Computed values

Calculations on a neutral silicon vacancy defect (next to 1 Ge, 1 Si and 2 Sn) in Sn₂Ge₁₁Si₃ (space group Pm) (32-atom cell, μ_i = μ_i(pure element)) with DFT (PBEsol) (remark: doubtful) yield a defect formation energy of 1.2 eV.
With OFR2, we obtain for neutral antisite copper on the silver sublattice in YAgCuIn (space group F-43m) (32-atom cell, μ_i = μ_i(pure element)) (remark: doubtful: it includes the strain energy of another functional's geometry) a defect formation energy of 0.1 eV.
Calculations on a neutral molybdenum vacancy defect (site 1 of 4) in Mo₄SSe₂Te₅ (space group P3m1) (36-atom cell, μ_i = μ_i(pure element)) with r²SCAN-L (remark: doubtful: it includes the strain energy of another functional's geometry) yield a defect formation energy of 3.5 eV.
With HSE06 hybrid DFT, we obtain for a neutral oxygen vacancy defect (next to 2 O, 1 Ru and 2 W) in RuWO₅ (space group Pmma) (28-atom cell, μ_i = μ_i(pure element)) (remark: doubtful: it includes the strain energy of another functional's geometry) a defect formation energy of 3.3 eV.
With r²SCAN+SOC, we obtain for a neutral Sr-on-La antisite (next to 1 La, 12 Rh and 3 Sr) in SrLa3Rh8 (space group R3m) (36-atom cell, from the pure elements) (remark: doubtful: it includes the strain energy of another functional's geometry) a defect formation energy of 1.3 eV.
Calculations on a neutral selenium vacancy defect (next to 4 Zn) in Be₂CdZn₂Se₅ (space group R3m) (40-atom cell, μ_i = μ_i(pure element)) with HSE06 hybrid DFT yield a defect formation energy of 3.8 eV.
With mBEEF, we obtain for a neutral Ti-on-Mn antisite in TiMo2Mn (space group F-43m) (32-atom cell, from the pure elements) a defect formation energy of -0.4 eV.
With rMS-RPBEl, we obtain for a neutral copper vacancy defect (site 2 of 2) in Ba₂Cu₃O₅ (space group Cmmm) (50-atom cell, μ_i = μ_i(pure element)) (remark: doubtful: it includes the strain energy of another functional's geometry) a defect formation energy of 0.7 eV.
Calculations on neutral antisite gallium on the gold sublattice (8-fold site) in Au₈Ga₂Sb (space group P-1) (33-atom cell, μ_i = μ_i(pure element)) with PET-MAD-S 1.6 (machine-learned potential) yield a defect formation energy of 0.1 eV.
Calculations on a neutral silver vacancy defect in Na₂AgSbBr₆ (space group R3) (40-atom cell, μ_i = μ_i(pure element)) with DFT-LDA (remark: doubtful: it includes the strain energy of another functional's geometry) yield a defect formation energy of 0.7 eV.
With r2SCAN meta-GGA, we obtain for a neutral hafnium vacancy defect (site 2 of 2) in ScHf₃Ir₁₂ (space group P4/mmm) (32-atom cell, μ_i = μ_i(pure element)) a defect formation energy of 6.0 eV.
With PET-OMAD-S (machine-learned potential), we obtain for neutral antisite platinum on the gallium sublattice in Rh₆PtGa (space group C2/m) (32-atom cell, μ_i = μ_i(pure element)) a defect formation energy of 1.2 eV.